DFT results

| Formula | Symmetry | System | Functional | Quadrupole coupling eQVzz/h of ⁶⁹Ga [MHz] | Net spin on the atom (in its Voronoi cell) [electrons] |
|---|---|---|---|---|---|
| wurtzite gallium nitride | - | nearest-neighbor Li_Ga–O_N pair, charge +1, spin 1, about C1 symmetry, nucleus: Ga with 4 N at 1.92 to 1.95 Å, 1.95 Å from the atom with the most spin | DD-PBE0 on HSE06 geometries | 12.6 | -0.006 |
| β-Ga2O3 | C2/m | W on Ga's site, charge +1, spin 1, on the Ga site with 6 O at a mean 2.00 Å, about C1 symmetry, nucleus: Ga with 6 O at 1.91 to 2.14 Å, 3.16 Å from the atom with the most spin | PBEsol on HSE06 geometries | 11.9 | 0.016 |